DFT results

| Formula | Symmetry | Case | Method | Result |
|---|---|---|---|---|
| intermetallic CaAl₂Cu₄ | I4/mmm, No. 139 | - | DFT-PBEsol | average volume per atom 14.7 Å^3/atom |
| palladium ruthenium germanide (PdRuGe) | P6₃/mmc, No. 194 | - | DFT-r2SCAN | E_form -0.15 eV/atom |
| K₂MgGeTe₄ | I-42m, No. 121 | - | vdW-DF2 | average volume per atom 36.4 Å^3/atom |
| Li3Ta2BiO9 | P-3m1 | - | DFT-PBEsol | E_form -2.08 eV/atom |
| TiMo3S2Se6 | P3m1 | -1.5% biaxial strain in the (0001) plane | r2SCAN+D3(BJ) | unit-cell parameter a 3.256 Å; cell length c 25.67 Å; density 6.157 g/cc; mean nearest-neighbor separation 2.479 Å; minimum distance from Ti to its nearest neighbors 2.503 Å; d_max from Ti to its first coordination shell 2.509 Å |
| B₃NP₂ | Imm2, No. 44 | - | MACE-MPA-0 (machine-learned potential) | E_form -0.33 eV/atom |
| intermetallic TiVW₂ | F-43m, No. 216 | - | DFT-PBEsol | compression modulus 231 GPa |
| barium palladium phosphide (BaPdP) | P6₃/mmc, No. 194 | - | PET-OMAD-S (machine-learned potential) | G_VRH 26.56 GPa; aggregate Young's modulus Y (VRH) 71.00 GPa; c11 117.6 GPa; c12 78.79 GPa; c13 40.39 GPa; c33 107.5 GPa |